Calculated properties

Formula, System, Theory, Remark, Binding energy (positive if bound) relative to interstitial F 7.2 Å into the 4H-SiC (Fermi level at the VBM of 4H-SiC) [eV]
a regular C-C bond with added F near the interface of SiO2 on the polar faces of 4H-SiC (model 4), "1.1 Å into the 4H-SiC from interface 1, the Si face, (0001), of 4H-SiC against SiO2", DFT-r2SCAN, one site in one model; the passivant doesn't stay bonded at the defect; the defect moves or rebonds away from this site; not checked against measurements, 3.31